Simulation summary

r²SCAN gives hexagonal InVSe2 (space group P-6m2) a bulk elastic modulus of 42 GPa.

r²SCAN gives cubic ScCoIrGa (space group F-43m) a bulk elastic modulus of 157 GPa.

r²SCAN gives anti-Ruddlesden-Popper Ca4P2O a bulk elastic modulus of 67 GPa.

r²SCAN predicts that Pd6InSn (space group P4/mmm) has a bulk elastic modulus of 164 GPa.